Computed values

formula & space group & method & result \\
\hline
rhombohedral TlAg$_{6}$F$_{12}$ & R$\bar{3}$, no. 148 & DFT-r2SCAN & μ_Ag 0.32 Bohr magnetons \\
tetragonal VNi$_{6}$Zn & P4/mmm, no. 123 & DFT-r2SCAN & μ_V -0.21 Bohr magnetons \\
cubic NpP$_{2}$O$_{7}$ & - & DFT-r2SCAN & μ_Np 2.60 Bohr magnetons \\
orthorhombic Fr$_{2}$FeSe$_{2}$ & Ibam, no. 72 & r2SCAN+rVV10 & μ_Fe 3.38 Bohr magnetons; μ_Se 0.11 Bohr magnetons \\
BaCeInBr6 & P-31c & r2SCAN+U & μ_Ce 1.01 Bohr magnetons \\
Na3UCl7 & P1 & r2SCAN+U & μ_U 1.88 Bohr magnetons \\
orthorhombic KAmNb$_{4}$O$_{12}$ & Amm2, no. 38 & DFT-r2SCAN & μ_Am 5.54 Bohr magnetons \\
rhombohedral Cs$_{4}$Y$_{3}$NpTe$_{8}$ & R$\bar{3}$m, no. 166 & r2SCAN+rVV10 & μ_Np 3.83 Bohr magnetons \\
C15 ZrZn$_{2}$ & - & DFT-r2SCAN & μ_Zr 0.70 Bohr magnetons \\
LaFe12 & I4/mmm & DFT-r2SCAN & μ_La -0.38 Bohr magnetons \\
tetragonal Co$_{3}$Ni$_{12}$Ir & P4/mmm, no. 123 & DFT-r2SCAN & μ_Ir 0.70 Bohr magnetons \\
trigonal LaYNpO$_{6}$ & P$\bar{3}$1c, no. 163 & r2SCAN+U & μ_Np 1.05 Bohr magnetons; μ_O -0.05 Bohr magnetons \\
monoclinic MnFeSe$_{4}$ & P2/m, no. 10 & r2SCAN+rVV10 & μ_Mn 3.30 Bohr magnetons \\
Fe2Ni7 & P-31m & DFT-r2SCAN & μ_Fe 2.99 Bohr magnetons \\
hexagonal ZrPdAs & P$\bar{6}$2m, no. 189 & DFT-r2SCAN & μ_Zr 0.13 Bohr magnetons; μ_Pd 0.04 Bohr magnetons \\
monoclinic RbMgTiBr$_{6}$ & C2/c, no. 15 & r2SCAN+U+rVV10 & μ_Ti 0.89 Bohr magnetons \\